Cd6SSe4Te (P3m1) by PET-MAD-S 1.6 (machine-learned potential) (remark: without LO-TO splitting) → highest zone-center phonon 277 cm-1
BeCd₂ZnTe₄ (R3m, no. 160) by r2SCAN (remark: without LO-TO splitting) → highest zone-center phonon 463 cm-1